DFT results

| crystal | symmetry | case | method | remark | result |
|---|---|---|---|---|---|
| β-Ga$_2$O$_3$ | No. 12 | diffusion of the Si$_{Ga}$-Vac$_{Ga}$ complex, path: the lowest for long-range travel within one plane, charge -2 | DFT (r2SCAN) | depends on the cell's size; a rival form or path lies close; not checked against measurements | migration volume ΔV$_m$ = ∂E$_m$/∂P 3.4 Å^3; biaxial strain sensitivity of the activation energy for migration, (001) plane, tension positive -134 meV/%; dE_m/dε (uniaxial stress ∥ [100], tensile ε > 0) 19 meV/% |
| amorphous InGaZnO_x (In/Ga/Zn molar ratio 4/2/3) | - | Ga atom (bonded to 4 O; 3.37 Å from the defect) at interstitial H (charge +1; as a hydroxyl; nearest metals Zn at 2.5 Å, In at 2.6 Å, Ga at 2.6 Å, In at 3.3 Å and Ga at 3.4 Å) | HSE06 on r²SCAN geometries | such values missed their lab check; a learned potential made the glass; includes a lasting rearrangement of the glass | ⁷¹Ga NMR quadrupolar coupling parameter C_Q -22.4 MHz |
| gas-phase dissociative ionization e⁻ + Rh(acac)(chd) → Rh(chd) + acac⁺ (rearranged) + 2 e⁻ | - | acac: acetylacetonato, chd: 1,3-cyclohexadiene | B2GP-PLYP-D3(BJ)//ωB97X-D3(BJ) | not checked against measurements | E$_{th}$ (thermochemical, 0 K) 13.17 eV |
| YCuPb | No. 186 | after r2SCAN structural relaxation | LAK + Boltzmann transport with a constant mean free path | the same calculation in r2SCAN missed its lab check; the mean Hall coefficient's sign depends on the scattering that is assumed; so anisotropic that a polycrystal's value can lie far from the mean | initial slope dρ_H/dB of the ordinary Hall resistivity for B ∥ a at 295 K (negative if electron-like) -34.3 ×10⁻¹⁰ m³/C; low-field ordinary Hall coefficient R$_H$ at 295 K for B ∥ c 7.53 ×10⁻¹⁰ m³/C; directionally averaged low-field Hall coefficient R$_0$ at T = 295 K -20.4 ×10⁻¹⁰ m³/C |
| low-cristobalite SiO$_2$(101) (single-silanol coverage: 4.9 nm⁻²) | - | band of the Si-O stretch of O bonded to Hf and Si (mixed with the Hf-O stretch of O bonded to Hf and Si; one mode per cell) at the reacting site before the step O-HfCl3* + H2O → O-HfCl2(OH)* + HCl (earlier: HfCl4 binds at O-H and loses Cl as HCl), 1.6 nm² supercell | rev-vdW-DF2 | - | avg. bond length (stretching bonds) 1.631 angstrom |
| 4H-SiC | - | N interstitial defect, chemical potentials referenced to the elemental phases | rev-vdW-DF2 with HSE06 band edges | a lower state may be missing; not checked against measurements | ΔH$_f$ (E$_F$ = E$_{VBM}$ + E$_g$/2) 4.00 eV; favored charge state for the Fermi level at the gap center 0.00 e |
| reaction Ni(iPr-dad)2(g) + 2 SiH3CH3(g) → NiSi2(s) + iPr-dad(g) + 5/3 CH3CHCH2(g) + CH2CCH2(g) + 2 HCN(g) + 6 H2(g) | - | iPr-dad: 1,4-diisopropyl-1,4-diazabutadiene | optB88-vdW//rev-vdW-DF2 | this method missed its lab check, putting depositions too far uphill | electronic energy of reaction 6.68 eV; Δ$_r$G at 200 °C, p$_i$ = 1 bar for every gas -0.41 eV; Δ$_r$G at 300 °C, p$_i$ = 1 bar for every gas -1.66 eV; Δ$_r$G at 400 °C, p$_i$ = 1 bar for every gas -2.92 eV |
| the second intermediate in the aqueous cleavage of the Si-O bond of SiF3-OSi(OSiH3)3 (a cluster model of SiO2) by HF2⁻ | - | 3 further explicit waters, etchant at 1 mol/L, associative path; at this point: adduct | B3LYP-D4/C-PCM | - | r(Si–O_leaving) 1.745 angstrom |
| the gas-phase dissociative ionization e⁻ + PhNMe2 → Ph⁺ + NMe2 + 2 e⁻ | - | parent molecule: N,N-dimethylaniline | B2GP-PLYP-D3(BJ)//ωB97X-D3(BJ) | this method's mean absolute error is over its lab check's limit | E$_{th}$ (thermochemical, 0 K) 12.16 eV |
| clean (111) surface of copper | - | reaction MoCl5 → MoCl4* + Cl* at a full inhibitor layer of butylphosphonic acid (bound by BuPO3H2 → PC4H10O3* + ½ H2; 5.4 per nm²), 1.48 nm² surface unit cell | rev-vdW-DF2//r²SCAN+rVV10 | not checked against measurements; the inhibitors move aside, over an unknown barrier | energy of the adsorbed products relative to the separated reactants 1.59 eV |
| the gas-phase dissociation WCl5(NCO) → WCl5 + NCO | - | - | B2GP-PLYP-D3(BJ)//ωB97X-D3(BJ) | not checked against measurements | BDE at 0 K 2.98 eV |
| Cl substituting for O in a TiN(001)/monoclinic ZrO$_2$(010)/TiN(001) stack | - | distance to the outermost electrode plane 2.3 Å, interface 1, neighbours: 1 Ti, 2 Zr, sheet density 9.2×10¹³ cm⁻² | hybrid DFT (HSE06) | one site in one model; includes another atom's leaving its site; only its sign was checked against measurements | change in electron barrier height, ΔΦ$_B$,n (positive = higher EWF) 0.00 eV |
| MoO(OH)I2 adsorbed on Mo(110) | - | - | r²SCAN+rVV10//rev-vdW-DF2 | the same calculation in rev-vdW-DF2 missed its lab check | formation energy referenced to solid Mo and gas-phase HI, H$_2$O and H$_2$ -7.03 eV |
| gas-phase dissociation iPr-fmd → CH3CHNCHNCH(CH3)2 + CH3 | - | parent molecule: the neutral radical of the N,N'-diisopropylformamidinato ligand | r²SCAN-D4//ωB97X-D3(BJ) | not checked against measurements | BDE at 0 K 1.12 eV |
| wurtzite GaN with Ca on 4.17% of the cation sites and Hf on 4.17% of the cation sites | - | stress-free, one quasi-random Ga44Ca2Hf2N48 cell | hybrid DFT (HSE06) | not checked against measurements | open-circuit longitudinal sound velocity along the c axis 7.56 km s⁻¹ |
| gaseous Hf(NH2)3⁻ | - | anion of: triamidohafnium | ωB97M-V//ωB97X-D3(BJ) | - | spin multiplicity of the ground state 1 |
| amorphous HfO$_2$ with 6.7 F/nm² | - | reaction Hf* + 4 F* + HCl(g) → Hf vacancy + HfF3Cl(g) + HF(g) at a top Hf atom (originally bonded to 5 F and 1 O), surface unit cell of 1.19 nm² | rev-vdW-DF2//r²SCAN+rVV10 | r2SCAN+rVV10 missed its lab check on which materials etch; one patch of a glass that a learned potential made; the surface is metastable, as it has a lower form | overall energy of reaction per atom etched 3.61 eV |
| decomposition of adsorbed (CH$_3$)$_3$CNH$_2$ to adsorbed (CH$_3$)$_3$CNH and adsorbed H on the nitrogen-terminated (10-11) face of ε-TaN | - | - | optB88-vdW//rev-vdW-DF2 | the same calculation in rev-vdW-DF2 missed its lab check | reaction barrier measured from the adsorbed reactant 0.85 eV; saddle-point energy with respect to the gaseous reactant -1.22 eV |
| an extra K atom in amorphous SrTiO3 | - | charge +1, Fermi level at mid-gap, mean over cells' lowest sites | HSE06 on r²SCAN geometries | not checked against measurements; a learned potential made the glass | solution energy referenced to the isolated K atom -2.40 eV |
| isolated system of one neutral nitrogen atom and one neutral niobium atom | - | lowest electronic state found, relative to the separated-atom limit | scalar-relativistic LDA | not checked against measurements | pair potential V(r) at r = 0.15 Å 9471.7 eV; pair potential V(r) at r = 0.2 Å 5556.3 eV; pair potential V(r) at r = 0.25 Å 3554.1 eV; pair potential V(r) at r = 0.3 Å 2341.0 eV; pair potential V(r) at r = 0.35 Å 1591.7 eV; pair potential V(r) at r = 0.4 Å 1117.5 eV |
| wurtzite Al$_{0.75}$Sc$_{0.25}$N doped with Si (6.25% of cation sites), charge-compensated by cation vacancies (2.08% of cation sites) | - | (0001) film, -2% epitaxial strain, one Al$_{32}$Sc$_{12}$Si$_3$N$_{48}$ SQS supercell | DFT (r2SCAN) | the same calculation in r2SCAN+rVV10 missed its lab check | in-plane optical dielectric constant (perpendicular to c) 4.76; out-of-plane optical dielectric constant (parallel to c) 4.98 |
| Pca2₁ Hf$_{0.5}$Zr$_{0.5}$O$_2$ with 6.25% Sr on cation sites, compensated by vacancies on 3.12% of O sites | - | coherently strained (001) film, -2% biaxial, disorder represented by one Hf$_{15}$Zr$_{15}$Sr$_2$O$_{62}$ quasirandom cell, single ferroelectric domain, 1-axis long, 3-axis parallel to the fluorite-referenced polarization | DFT-PBEsol | not checked against measurements | 31 component of the piezoelectric stress tensor e -0.54 C/m2; 32 component of the piezoelectric stress tensor e -1.90 C/m2; 15 component of the piezoelectric stress tensor e -0.03 C/m2; 24 component of the piezoelectric stress tensor e 0.66 C/m2 |
| activated complex through which GaF$_3$ and SiH$_2$Cl$_2$ exchange ligands in the gas phase to form GaHF$_2$ and SiHCl$_2$F | - | on the singlet potential energy surface | ωB97X-D3(BJ) | - | Si-F distance (forming bond) 1.87 angstrom; Mayer bond order between the bond-forming Si and F atoms 0.56 |
| elementary step *AlCl → *Al + *Cl on W(110) | - | - | rev-vdW-DF2 | this method missed its lab check; DFT didn't follow the whole path | reaction barrier measured from the adsorbed reactant 0.40 eV; saddle-point energy with respect to the gaseous reactant -2.42 eV |
| amorphous In-Ga-Zn oxide (In:Ga:Zn = 1:1:2) | - | O atom (bonded to 2 In and 2 Zn; 2.50 Å from the defect) at an O vacancy (charge 0; the missing O was bonded to 2 In and 2 Zn; nearest metals Zn at 1.7 Å, In at 2.0 Å, In at 2.1 Å, Zn at 2.4 Å and In at 3.2 Å) | DFT (r2SCAN) | such values missed their lab check; a learned potential made the glass | ¹⁷O quadrupolar coupling constant C_Q 1.84 MHz; quadrupolar asymmetry parameter η$_Q$ 0.88 |
| TiN | No. 225 | Mo hopping between interstitial positions | PBEsol on r²SCAN geometries | not checked against measurements | barrier to long-range 3D migration 1.23 eV; E$_{sol}$ of Mo at the highest saddle point (μ_Mo = E$_{bulk}$) 11.83 eV |
| glassy InGaZnO$_4$ | - | Ga atom (bonded to 5 O; 3.90 Å from the defect) at an O vacancy (charge 0; the missing O was bonded to 2 In, 1 Ga and 1 Zn; nearest metals Ga at 1.4 Å, In at 2.0 Å, Zn at 2.5 Å, In at 2.7 Å and Zn at 3.2 Å) | DFT (r2SCAN) | such values missed their lab check; a learned potential made the glass; the sign means little, as η is near 1 | ⁷¹Ga NMR quadrupolar coupling parameter C_Q -7.7 MHz; quadrupolar asymmetry parameter η$_Q$ 0.91 |
| β-Si3N4 | P63/m | vacancy of N next to a vacancy of Si, charge 0, spin 1/2, on the N site with 3 Si at a mean 1.73 Å, about Cs symmetry, nucleus: Si with 4 N at 1.62 to 1.78 Å, 3.39 Å from the atom with the most spin, mean of 2 alike | hybrid DFT (HSE06) | the isotropic part lacks core polarization | smallest-magnitude principal value of the ²⁹Si hyperfine tensor 2.79 MHz; ²⁹Si A-tensor principal component of second-largest magnitude 3.61 MHz; silicon-29 hyperfine interaction along the principal axis of strongest coupling 4.05 MHz |
| Li adatom on free-standing 1H-phase MoS$_2$ monolayer with three missing S columns about a single ring | - | at the transition state for crossing the sheet | r²SCAN+rVV10 | - | energy penalty for distorting the sheet 1.38 eV |
| reaction in which H$_2$O$_2$ keeps its own O–O bond while splitting the Sn–O bond of Sn(OH)$_3$–OSi(OH)$_3$ (a cluster model of tin silicate) in water | - | explicit solvation by 3 further H2O, 1 mol dm⁻³ etchant, mechanism in which the metal first coordinates the new ligand | LC-ωPBE-D3(BJ)/SMD//B3LYP-D4 | this method missed its lab check; the metal has fewer neighbors than in many solids, so may react far more easily than its film; the metal may hold too few waters; ωB97M-V's barriers on metals are below measured ones; forms with a further bridge, which can be much lower, were left out | Gibbs free energy barrier at 25 °C (largest rise from the reactants or any preceding minimum) 54.4 kJ mol⁻¹; log₁₀(k$_{TST}$/s⁻¹) per bond (25 °C, [etchant] = 1 M) 3.3 |
| amorphous SiO2 between TiN(001) electrodes with 1.7 more O per nm² | - | mean line of the regular Si atoms 3 to 5.5 Å from the metal in the amorphous SiO2 in a stack | r²SCAN ΔSCF | one small model of the interface; the oxide's binding energies are probably too high | XPS binding energy of Si 2p with respect to the Fermi level, calibrated to a single experimental line 103.73 eV |
| cubic Y2O3 | Ia-3 | vacancy of O, net spin 1 μB at charge +1 and 0 μB at charge 0 | DD-r²SCAN | such barriers missed their lab check, and real ones can be far lower | classical electron trapping barrier from configuration-coordinate potential energy curves, defect charge +1 before capture 0.42 eV; Marcus barrier for electron capture in charge state +1 0.36 eV |